formula; symmetry; functional; theoretical band gap [eV]; observed
cesium peroxide (Cs₂O₂); Immm; DFT-HSE06; 3.23; -
Cs₂NaTlBr₆; Fm3̄m; DFT-HSE06; 1.93; -
Nb₂VCoP₂; Pmc2₁; DFT-r2SCAN; 0.00; -
KTaS₃; Pnma; DFT-HSE06; 1.50; -
Cs₂SiI₆; Fm3̄m; DFT-HSE06; 0.81; -
CrMnSb; F4̄3m; r2SCAN+rVV10; 0.00; -
rocksalt cesium iodide; -; DD-RSH-CAM with spin-orbit coupling; 6.44; CsI (Pm-3m): band gap = 6.4 eV
Hg2PtF6; R-3; DFT-HSE06; 3.25; -
lithium dihydrogen phosphate (LiH₂PO₄); Pna2₁; evGW0; 10.18; -
BaCrCoP₂; I4̄m2; DFT-r2SCAN; 0.00; -
LiBiCuO₄; Imma; DFT-r2SCAN; 0.52; -
ThTe₂I₂; C2/m; DFT-HSE06; 1.43; -
strontium iodide (SrI₂); Pnma; DFT-HSE06; 4.78; -
Na2S4O6·2H2O; C2; an optimally tuned hybrid; 6.53; -
NaTaO₂; P6₃/mmc; DFT-HSE06; 2.35; -
Y₂MgFe₃; R3̄m; DFT-r2SCAN; 0.00; -